* Ti4SnC2As (space group P-6m2): DFT (r2SCAN) Ti-3d N(EF) per eV per Ti atom 0.49, Sn-5s N(EF) per eV per Sn atom 0.010, Sn-5p N(EF) per eV per Sn atom 0.078, C-2p N(EF) per eV per C atom 0.022, As-4s N(EF) per eV per As atom 0.002, As-4p N(EF) per eV per As atom 0.19
* MnCr2MoO8 (space group Cmmm): hybrid DFT (HSE06) calculated spin-resolved band gap (one channel) 1.74 eV